r2SCAN predicts that an O atom (bonded to 1 In and 2 Ga; 3.28 Å from the defect) at an O vacancy holding one H (charge -1; as H on metal; the missing O was bonded to 3 Ga; nearest metals Ga at 1.6 Å, Ga at 2.1 Å, Ga at 2.9 Å, In at 3.1 Å and In at 3.4 Å) in indium gallium oxide (amorphous, 1 In per 2 Ga) (remark: such values missed their lab check; a learned potential made the glass; metals trap two of the electrons, and in HSE06 such forms are almost never as stable as charge +1; includes a lasting rearrangement of the glass) has a quadrupole coupling C_Q of ¹⁷O of 4.11 MHz and a field-gradient asymmetry η of 0.31.
LAK on r2SCAN geometries gives an O atom (bonded to 4 Zn; 3.11 Å from the defect) at an O vacancy (charge +2; the missing O was bonded to 4 Zn; nearest metals Zn at 2.0 Å, Zn at 2.2 Å, Zn at 2.6 Å, Zn at 2.9 Å and Zn at 3.3 Å) in gallium zinc oxide (amorphous, 1 Ga per 5 Zn) (remark: such values missed their lab check; a learned potential made the glass) a quadrupole coupling C_Q of ¹⁷O of -2.35 MHz.